{"compound": "ScNbN2", "space_group": "P63/mmc", "method": "DFT-r2SCAN", "calculated E_g^dir [eV]": 0.06}
{"compound": "TmHfF7", "space_group": "P2_1", "method": "DFT-HSE06", "remark": "4f levels left out", "calculated E_g^dir [eV]": 9.20, "calculated E_g^SOC [eV]": 9.10, "calculated lowest direct bandgap including spin-orbit interaction [eV]": 9.12}
{"compound": "CeHfF7", "space_group": "P2_1", "method": "DFT-HSE06", "calculated E_g^dir [eV]": 4.80}
{"compound": "AgCo(SeO4)2", "space_group": "C2/m", "method": "DFT-HSE06", "calculated E_g^dir [eV]": 1.20}
{"compound": "(NO2)ClO4", "space_group": "C2/c", "method": "DFT-HSE06", "calculated E_g^dir [eV]": 3.87, "calculated E_g^SOC [eV]": 3.85}
{"compound": "Mg2SCl2", "space_group": "P-3m1", "method": "DFT-HSE06", "calculated E_g^dir [eV]": 5.40, "calculated E_g^SOC [eV]": 5.10}
{"compound": "Na4GeSe4·14H2O", "space_group": "C2", "method": "DFT-HSE06", "calculated E_g^dir [eV]": 3.46, "calculated E_g^SOC [eV]": 3.38}
{"compound": "ordered Mg0.5Cd0.25Zn0.25O", "space_group": "I-42m", "method": "DFT-HSE06", "calculated E_g^dir [eV]": 2.99, "calculated E_g^SOC [eV]": 2.98}